Au2In2Bi (P-3m1), on the lattice of Au2In2Sb by MS2 (remark: doubtful: the k-mesh, or the interpolation on it, may be too coarse) -> electronic density of states near the Fermi level (within about 0.2 eV) 0.378 states/eV per atom
Co7Au (Fm-3m), on the lattice of Co7Cu by DFT (PBEsol) -> electronic density of states near the Fermi level (within about 0.2 eV) 1.085 states/eV per atom, spin polarisation in the vicinity of the Fermi level -74.54 %, Hill-averaged shear modulus GH 130.8 GPa, VRH Young's modulus 344.3 GPa, c44 198.3 GPa, maximum atom-resolved spin moment 1.595 μ_B